Calculated properties

Formula, Symmetry, Functional, Result
Zr6IrIn, R-3, DFT (r2SCAN), ΔEf -0.37 eV atom⁻¹
CaAg2Zn, Cmcm, DFT (r2SCAN), CIE L* 90; a* value 1; CIE b* 2; colour coordinate C* (CIELAB) 2
ScZrFe2, P4/mmm, DFT (r2SCAN), mean Bader effective charge QB of Sc 1.40 e; mean Bader effective charge QB of Zr 1.15 e; mean Bader effective charge QB of Fe -1.28 e
K2CuCdF6, Cmmm, r²SCAN+U, energy above hull (E_hull) 29 meV atom⁻¹; density ρ 4.10 g/cc